DFT results

formula, system, method, remark, XPS chemical shift of Co 2p3/2 from the substrate component [eV]
pristine Co(0001), "surface Co atom (bonded to 9 Co, and to Cl of the adsorbate; 0.1 Å above the adsorbate-free surface's top heavy atom; one of 9 alike) beside reacted PCl3 (split into P (on Co) and 3 × Cl (on Co)), at a coverage of 1.19/nm²", PBEsol ΔSCF on r2SCAN+rVV10 geometries, "its lab check passed, but had no case like this; other products may be lower; about the mean of a spin-split line", -0.20